Computed values

Within PBEsol+DMFT, a C dopant on a B site in Mg2CrRh5B2 (P4/mbm) (1/8 substitution) (remark: not the ground state) is found to have a maximum long-time d-shell magnetic moment in the paramagnetic phase of 3.081 μ_B and a largest unscreened (instantaneous) d-shell local moment of 3.452 μ_B.
La substituting for Ca in CaYNi2As2 (P-3m1) (1 in 4) was studied in PBEsol+DMFT, where its maximum long-time d-shell magnetic moment in the paramagnetic phase equals 0.061 μ_B and its largest unscreened (instantaneous) d-shell local moment equals 0.956 μ_B.
Within PBEsol+DMFT, the (110) surface plane of Ti2NbIn (Fm-3m) (thickness t = 4.6 Å) is found to have a maximum long-time d-shell magnetic moment in the paramagnetic phase of 0.270 μ_B, a largest unscreened (instantaneous) d-shell local moment of 1.824 μ_B and a m*/m_band of 1.227.
A neutral Ni-on-I antisite in LiNi2IO6 (R3) (periodic cell with 40 atoms) was studied in PBEsol+DMFT, where its maximum long-time d-shell magnetic moment in the paramagnetic phase equals 1.859 μ_B and its largest unscreened (instantaneous) d-shell local moment equals 1.910 μ_B.
Te substituting for B in VB2 (P-3m1) (1 in 36) was studied in PBEsol+DMFT, where its maximum long-time d-shell magnetic moment in the paramagnetic phase equals 0.264 μ_B and its largest unscreened (instantaneous) d-shell local moment equals 1.821 μ_B.
A Sb dopant on a Ta site in Heusler TaCo2Al (1/8 substitution) was studied in PBEsol+DMFT, where its maximum long-time d-shell magnetic moment in the paramagnetic phase equals 0.512 μ_B and its largest unscreened (instantaneous) d-shell local moment equals 1.463 μ_B.
Within PBEsol+DMFT, a Ge dopant on a N site in manganese carbodiimide (R-3m) (1/16 substitution) is found to have a maximum long-time d-shell magnetic moment in the paramagnetic phase of 4.788 μ_B and a largest unscreened (instantaneous) d-shell local moment of 4.810 μ_B.
A Sb dopant on a Fe site in L12 FePd3 (Pm-3m) (doped with 25% antimony) was studied in PBEsol+DMFT, where its maximum long-time d-shell magnetic moment in the paramagnetic phase equals 3.010 μ_B and its largest unscreened (instantaneous) d-shell local moment equals 3.110 μ_B.
Within PBEsol+DMFT, Pt substituting for Pd in a sheet of FePd2O6 (1 in 8) is found to have a maximum long-time d-shell magnetic moment in the paramagnetic phase of 4.123 μ_B and a largest unscreened (instantaneous) d-shell local moment of 4.215 μ_B.
Within PBEsol+DMFT, WMo3C4 (Pmn21) is found to have a maximum long-time d-shell magnetic moment in the paramagnetic phase of 0.044 μ_B, a largest unscreened (instantaneous) d-shell local moment of 1.704 μ_B and a m*/m_band of 1.047.
Within PBEsol+DMFT, Fe6GeSi (P4/mmm) is found to have a maximum long-time d-shell magnetic moment in the paramagnetic phase of 1.700 μ_B and a largest unscreened (instantaneous) d-shell local moment of 2.278 μ_B.
Si substituting for O (next to 2 Mg and 2 Mo) in Mg2Mo3O8 (P63mc) (1 in 16) was studied in PBEsol+DMFT (remark: doubtful: the cells may differ in a second way, such as a distortion that only some of them made, so their differences needn't come from the stated change), where its maximum long-time d-shell magnetic moment in the paramagnetic phase equals 0.879 μ_B and its largest unscreened (instantaneous) d-shell local moment equals 1.706 μ_B.
Within PBEsol+DMFT, the (100) surface plane of CoAlGe (P4/nmm) (thickness t = 7.8 Å) is found to have a maximum long-time d-shell magnetic moment in the paramagnetic phase of 0.193 μ_B, a largest unscreened (instantaneous) d-shell local moment of 1.359 μ_B and a m*/m_band of 1.279.
Within PBEsol+DMFT, a Ge dopant on a Cr site in NiCr2Te4 (I41/amd) (1/8 substitution) is found to have a maximum long-time d-shell magnetic moment in the paramagnetic phase of 3.169 μ_B and a largest unscreened (instantaneous) d-shell local moment of 3.420 μ_B.
A film, in (110) orientation, of WTiO4 (t_film ≈ 7 Å, surface ∥ parent {100}_tet) was studied in PBEsol+DMFT, where its maximum long-time d-shell magnetic moment in the paramagnetic phase equals 0.101 μ_B and its largest unscreened (instantaneous) d-shell local moment equals 1.285 μ_B.
Within PBEsol+DMFT, a Co dopant on a Fe site in Fe3GaSi2 (P6/mmm) (doped with 11.1% cobalt) is found to have a maximum long-time d-shell magnetic moment in the paramagnetic phase of 1.019 μ_B and a largest unscreened (instantaneous) d-shell local moment of 1.897 μ_B.
Within PBEsol+DMFT, the (110) surface of FeRh2Al3 (P4/mmm) (4.1 Å film) is found to have a maximum long-time d-shell magnetic moment in the paramagnetic phase of 1.802 μ_B and a largest unscreened (instantaneous) d-shell local moment of 2.277 μ_B.
Within PBEsol+DMFT, Sr4Ti4O11 (Pmm2) is found to have a maximum long-time d-shell magnetic moment in the paramagnetic phase of 0.183 μ_B and a largest unscreened (instantaneous) d-shell local moment of 1.273 μ_B.
Within PBEsol+DMFT, a neutral vacant K site (site 2 of 2) in K3Ta2FeO9 (P-3m1) (periodic cell with 30 atoms) is found to have a maximum long-time d-shell magnetic moment in the paramagnetic phase of 2.778 μ_B and a largest unscreened (instantaneous) d-shell local moment of 3.062 μ_B.
AgMnO2 (C2/m) was studied in PBEsol+DMFT (remark: not the ground state), where its maximum long-time d-shell magnetic moment in the paramagnetic phase equals 3.896 μ_B and its largest unscreened (instantaneous) d-shell local moment equals 3.975 μ_B.
Within PBEsol+DMFT, CoPdZn6 (P4/mmm) is found to have a maximum long-time d-shell magnetic moment in the paramagnetic phase of 0.297 μ_B and a largest unscreened (instantaneous) d-shell local moment of 1.309 μ_B.
A (001) film of Nb8Pd (about 14 Å thick ({110} on the underlying cubic axes), with Ta for the outermost Nb) was studied in PBEsol+DMFT, where its maximum long-time d-shell magnetic moment in the paramagnetic phase equals 0.120 μ_B, its largest unscreened (instantaneous) d-shell local moment equals 1.739 μ_B and its m*/m_band equals 1.065.
Within PBEsol+DMFT, the (11-20) surface plane of V2CS (R-3m) (thickness t = 4.6 Å) is found to have a maximum long-time d-shell magnetic moment in the paramagnetic phase of 0.329 μ_B, a largest unscreened (instantaneous) d-shell local moment of 1.865 μ_B and a m*/m_band of 1.353.
A S dopant on a Cl site in Cu2Te2O5Cl2 (P-4) (doped with 12.5% sulfur) was studied in PBEsol+DMFT (remark: not the ground state), where its maximum long-time d-shell magnetic moment in the paramagnetic phase equals 0.855 μ_B and its largest unscreened (instantaneous) d-shell local moment equals 0.936 μ_B.